Computed values

| Formula | Symmetry | Case | Theory | Remark | Result |
|---|---|---|---|---|---|
| 4H-SiC | - | F-B pair (F(C)–B(C)), 4H polytype, charge +1, spin 1/2, on the quasi-cubic site of C and the quasi-cubic site of C, about C1 symmetry, nucleus: B with 4 Si at 1.87 to 1.96 Å, part of the defect, 4.9 Å from the atom with the most spin | r2SCAN on HSE06 geometries | this charge is never the stable one | boron-11 quadrupole coupling constant (QCC) 0.57 MHz; atomic spin population (Voronoi partitioning) 0.013 electrons |
| c-BN | - | N vacancy, charge 0, spin 1/2, about D2d symmetry, nucleus: B with 3 N at 1.53 to 1.60 Å, with the most spin, mean of 4 alike | PBEsol on HSE06 geometries | the sign means little, as η is near 1 | boron-11 quadrupole coupling constant (QCC) 0.70 MHz |
| zinc-blende SiGe | F-43m | interstitial B, an ordered alloy, charge 0, spin 1/2, about Cs symmetry, nucleus: B with 2 Si at 1.95 to 1.96 Å and 1 Ge at 1.98 Å, part of the defect, 1.98 Å from the atom with the most spin | HSE06 hybrid DFT | this charge is never the stable one | boron-11 quadrupole coupling constant (QCC) 4.75 MHz; nuclear quadrupole coupling asymmetry η 0.08; atomic spin population (Voronoi partitioning) 0.015 electrons; site-projected net spin of p character (PAW sphere) 0.005 electrons |
| α-quartz SiO₂ | - | B dopant on a Si site, charge +1, spin 1, about C2 symmetry, nucleus: B with 4 O at 1.41 to 1.47 Å, part of the defect, 1.47 Å from the atom with the most spin | HSE06 hybrid DFT | a lower, rearranged state exists; HSE06, which gave the structure, may spread the hole too far | boron-11 quadrupole coupling constant (QCC) -0.78 MHz; nuclear quadrupole coupling asymmetry η 0.28; atomic spin population (Voronoi partitioning) -0.035 electrons; integrated s spin density inside the atomic PAW sphere -0.008 electrons; site-projected net spin of p character (PAW sphere) -0.028 electrons |
| MgO | - | B dopant on a Mg site, charge 0, spin 1/2, about C3v symmetry, nucleus: B with 3 O at 1.53 Å and 3 Mg at 2.53 Å, part of the defect and with the most spin | r2SCAN on HSE06 geometries | - | boron-11 quadrupole coupling constant (QCC) -1.58 MHz; atomic spin population (Voronoi partitioning) 0.662 electrons |
| alpha-quartz GeO₂ | - | B dopant on a Ge site, charge +1, spin 1, about C1 symmetry, nucleus: B with 4 O at 1.38 to 1.56 Å, part of the defect, 1.56 Å from the atom with the most spin | HSE06 hybrid DFT | a lower, rearranged state exists | boron-11 quadrupole coupling constant (QCC) -1.36 MHz; nuclear quadrupole coupling asymmetry η 0.79; atomic spin population (Voronoi partitioning) -0.035 electrons; integrated s spin density inside the atomic PAW sphere -0.009 electrons; site-projected net spin of p character (PAW sphere) -0.029 electrons |
| HfSiO₄ | #141 | B dopant on a Si site, charge +1, spin 1, about C2v symmetry, nucleus: B with 4 O at 1.41 to 1.55 Å, part of the defect, 1.55 Å from the atom with the most spin | r2SCAN on HSE06 geometries | a lower, rearranged state exists | boron-11 quadrupole coupling constant (QCC) -1.26 MHz; atomic spin population (Voronoi partitioning) -0.032 electrons |
| C | Fd-3m | B on C's site next to a vacancy of C, charge -1, spin 1, about C3v symmetry, nucleus: B with 3 C at 1.57 Å, part of the defect, 2.58 Å from the atom with the most spin | HSE06 hybrid DFT | - | boron-11 quadrupole coupling constant (QCC) 4.24 MHz; nuclear quadrupole coupling asymmetry η 0.00; atomic spin population (Voronoi partitioning) -0.075 electrons; integrated s spin density inside the atomic PAW sphere -0.007 electrons; site-projected net spin of p character (PAW sphere) -0.048 electrons |
| Si₂N₂O | #36 | B dopant on a Si site, charge 0, spin 1/2, about C1 symmetry, nucleus: B with 1 O at 1.45 Å and 3 N at 1.56 to 1.70 Å, part of the defect, 1.7 Å from the atom with the most spin | HSE06 hybrid DFT | - | boron-11 quadrupole coupling constant (QCC) 1.32 MHz; nuclear quadrupole coupling asymmetry η 0.29; atomic spin population (Voronoi partitioning) -0.013 electrons; integrated s spin density inside the atomic PAW sphere -0.003 electrons; site-projected net spin of p character (PAW sphere) -0.012 electrons |
| beta-Si3N4 | P63/m | B on Si's site next to interstitial H, charge -1, spin 1/2, about C1 symmetry, nucleus: B with 4 N at 1.60 to 1.62 Å, part of the defect, 2.94 Å from the atom with the most spin | HSE06 hybrid DFT | this charge is never the stable one | boron-11 quadrupole coupling constant (QCC) -0.30 MHz; nuclear quadrupole coupling asymmetry η 0.55; atomic spin population (Voronoi partitioning) 0.000 electrons |
| monoclinic HfO2 | P21/c | B on Hf's site, charge +1, spin 1, about C1 symmetry, nucleus: B with 3 O at 1.36 to 1.40 Å and 1 Hf at 2.55 Å, part of the defect, 3.08 Å from the atom with the most spin | HSE06 hybrid DFT | a lower, rearranged state exists | boron-11 quadrupole coupling constant (QCC) 3.45 MHz; nuclear quadrupole coupling asymmetry η 0.17; atomic spin population (Voronoi partitioning) -0.001 electrons; site-projected net spin of p character (PAW sphere) -0.001 electrons |
| Si | - | B in an interstitial position, charge 0, spin 1/2, about Cs symmetry, nucleus: B with 4 Si at 1.98 to 2.14 Å, part of the defect and with the most spin | HSE06 hybrid DFT | this charge is never the stable one | boron-11 quadrupole coupling constant (QCC) -1.26 MHz; nuclear quadrupole coupling asymmetry η 0.40; atomic spin population (Voronoi partitioning) 0.361 electrons; integrated s spin density inside the atomic PAW sphere 0.015 electrons; site-projected net spin of p character (PAW sphere) 0.176 electrons |